First-principles data

r2SCAN meta-GGA run on ScRuAuZn (Pmmm) finished: bulk modulus B = 153 GPa
r2SCAN meta-GGA run on CaPt2B2C (I4/mmm) finished: bulk modulus B = 190 GPa
r2SCAN meta-GGA run on InGaO2 (R-3m) finished: bulk modulus B = 156 GPa
r2SCAN meta-GGA run on ThCN (C2/m) finished: bulk modulus B = 106 GPa